Compound & Functional & Nb height above the topmost atoms of the clean surface [Å] & Nb off-centering distance [Å] & Shortest Nb–Ta distance [Å] & Shortest Nb–Si distance [Å] & q_Bader(Nb) [e] & Maximum relaxation distance of any host atom [Å] \\
\hline
one Nb atom replacing one Si atom 1.9 Å under the Si-terminated (10-12) face of TaSi2 & rev-vdW-DF2 & -2.01 & 0.22 & 2.64 & 2.68 & 0.51 & 0.20 \\